formula, case, method, remark, Gibbs energy of the reactant complex relative to the separated reactants (25 °C) [kJ/mol], "Gibbs energy of the first transition state relative to the separated reactants (Si-F forms, 25 °C) [kJ/mol]", "Gibbs energy of the intermediate relative to the separated reactants (adduct, 25 °C) [kJ/mol]", "Gibbs energy of the second transition state relative to the separated reactants (Si-Si breaks and H transfer, 25 °C) [kJ/mol]", Gibbs energy of the product complex relative to the separated reactants (25 °C) [kJ/mol]
the aqueous cleavage of the Si-Si bond of Si(SiH3)(OH)2-SiH3 (a cluster model of silicon) by HF2⁻ with NH4⁺, "3 further explicit waters, etchant at 1 mol/L, its parts already together, associative path", PBE0-D3(BJ)/SMD//B3LYP-D4, this method missed its lab check, 4.8, 48.6, 34.6, 59.2, -91.1